Calculations on rearranged bare β-Ga2O3(010) after HCl adsorption to a coverage of 0.7 nm⁻² (surface unit cell of 1.37 nm²) with r2SCAN+rVV10 (remark: a rebuilt layer, which a real surface needn't reach; from a provisional projection) yield a baseline mean ICOHP per surviving O–Ga back bond, prior to modification, surface O that goes on to bond 1 added H of -5.86 eV and an average O-Ga back-bond ICOHP after surface modification (unbroken bonds, surface O with 1 added H) of -5.38 eV.